Calculated properties

Formula; Space group; Case; Functional; Remark; Ionization potential [eV]
TiGeO4; I-4m2; (100) surface, 3.7 Å film; r²SCAN; -; 8.49
BaGaAlTe4; -; (100) film, about 8 Å thick (on the ordered crystal's own axes); GGA-PBEsol; -; 5.45
NiBi₂F₈; -; Hf(Bi) in a sheet, site fraction 1/6; r2SCAN+rVV10; not the ground state; 4.23
Hf2SSe3; -; sheet; GGA-PBEsol; -; 5.58